{"formula": "Ge1 Hg2 P4 Si1", "sg": "I-4", "case": "neutral P vacancy defect, P-rich conditions", "xc": "r2SCAN meta-GGA", "defect formation energy [eV]": 1.99}
{"formula": "Rh1 Zn13", "sg": "C2/m", "case": "neutral Rh vacancy defect, Rh-rich conditions", "xc": "r2SCAN meta-GGA", "defect formation energy [eV]": 2.56}
{"formula": "Zn3BeS4", "sg": "I-42m", "case": "neutral Zn vacancy, site 2a at 0 0 0, Zn-rich", "xc": "r2SCAN meta-GGA", "defect formation energy [eV]": 4.64}
{"formula": "Ba1 F4 Mn1", "sg": "Cmc2_1", "case": "neutral F vacancy defect, 4a site (0, 0.46, 0.39), F-rich conditions", "xc": "r²SCAN+U", "defect formation energy [eV]": 5.98}
{"formula": "Al1 N2 Zr3", "sg": "P6_3/mmc", "case": "neutral Zr vacancy defect, 2a site (0, 0, 0), Zr-rich conditions", "xc": "r2SCAN meta-GGA", "defect formation energy [eV]": 3.70}
{"formula": "As2 Ge1 Te4", "sg": "R-3m", "case": "neutral Te vacancy defect, 6c position, (x, y, z) = (0, 0, 0.13), tellurium-rich environment", "xc": "r²SCAN+rVV10", "defect formation energy [eV]": 1.18}
{"formula": "Al1 B4 Bi1 Ga2 O12", "sg": "C2", "case": "neutral B vacancy defect, 4c position, (x, y, z) = (0.22, 0.28, 0.06), boron-rich environment", "xc": "r2SCAN meta-GGA", "defect formation energy [eV]": 9.14}
{"formula": "Ca3 In1 P3", "sg": "Pnma", "case": "neutral Ca vacancy defect, 4c position, (x, y, z) = (0.27, 0.25, 0.29), calcium-rich environment", "xc": "r2SCAN meta-GGA", "defect formation energy [eV]": 4.30}
{"formula": "Cd2OS", "sg": "I-42d", "case": "neutral Cd vacancy, Cd-rich", "xc": "r2SCAN meta-GGA", "defect formation energy [eV]": 3.87}
{"formula": "orthorhombic Bi2S3", "case": "neutral Bi vacancy defect, 4c position, (x, y, z) = (0.01, 0.25, 0.17), bismuth-rich environment", "xc": "r²SCAN+rVV10", "defect formation energy [eV]": 2.99}
{"formula": "Ba3Al2Si2", "sg": "Immm", "case": "neutral Ba vacancy, site 4j at 0.5 0 0.18, Ba-rich", "xc": "r2SCAN meta-GGA", "defect formation energy [eV]": 2.09}
{"formula": "Sr8Co8O23", "sg": "I4mm", "case": "neutral O vacancy, site 8c at 0.12 0.12 0.71, O-rich", "xc": "r²SCAN+U", "defect formation energy [eV]": -0.06}